Simulation summary

YPdBi (space group F-43m), on the lattice of YNiBi
functional: MACE-MPA-0 (machine-learned potential)
B0: 144 GPa

SnBr2 (tin dibromide), atomically thin sheet
functional: PW91
lowest ω_opt(Γ) (< 0 if imaginary): 47.68 cm⁻¹

NbN (niobium(III) nitride) (space group I41md)
functional: PBEsol
lowest ω_opt(Γ) (< 0 if imaginary): 222.9 cm⁻¹

N2SrZn2 (space group P-3m1)
functional: PET-OMAD-S (machine-learned potential)
ΔHf: -0.40 eV/atom